We ran HSE06 hybrid DFT on monoclinic GaInB$_{3}$P$_{5}$ in Cm and found that its calculated band-gap energy is 0.79 eV.

When monoclinic Pd$_{2}$RbCs$_{3}$Te$_{4}$ in C2 (at 2 GPa) is calculated with DFT (PBEsol) (remark: doubtful), the static ε$_{r}$ is 10.2.

When orthorhombic CoPtGeSi in Pmn2$_{1}$ is calculated with optB86b-vdW, the electronic density of states near the Fermi level (within about 0.2 eV) is 0.229 states/eV per atom.

We ran DFT (PBEsol) on trigonal IrPbRbH$_{6}$ in P3m1 (on the lattice of KPbIrH6) (remark: without LO-TO splitting) and found that its ω$_{max}$(Γ) is 2044 cm^-1.

When As2OSeS in P1, No. 1 is calculated with rVV10 (remark: without LO-TO splitting), the ω$_{max}$(Γ) is 657 cm^-1.

We ran HSE06 hybrid DFT on LaAlS2 in P21/m and found that its calculated band-gap energy is 1.34 eV.

We ran HSE06+D3(BJ) on monoclinic I$_{2}$BrF in C2/m and found that its bulk modulus is 10 GPa.

We ran HSE06 hybrid DFT on orthorhombic Ga$_{2}$In$_{3}$P$_{4}$As in Imm2 (-1% biaxial strain in the (001) plane) and found that its calculated band-gap energy is 1.38 eV.

When cubic ZnMnIn$_{2}$F$_{6}$ in Fm$\bar{3}$m is calculated with rev-vdW-DF2 (remark: doubtful: it includes the strain energy of another functional's geometry), the enthalpy of formation is -2.13 eV/atom.

We ran CHGNet 0.3.0 (machine-learned potential) on La2Sc3P4As in Imm2 (+2.4% biaxial strain in the (010) plane, other dimensions held) and found that its lowest zone-center optical phonon frequency (negative if imaginary) is 42.35 cm^-1.

When hexagonal LuCaNaH$_{6}$ in P$\bar{6}$ (at 2.5 GPa) is calculated with mBEEF, the calculated band-gap energy is 3.78 eV.

When SrIr2As2 in I4/mmm is calculated with DFT (PBEsol), the stiffness matrix element C33 is 110.2 GPa, the stiffness matrix element C44 is 4.71 GPa, the direction-averaged ω$_{p}$ is 4.375 eV, the ħω_p,ab is 3.999 eV, the ħω_p,c is 5.045 eV and the product of resistivity and electron mean free path, averaged over directions is 15.23 10⁻¹⁶ Ω m².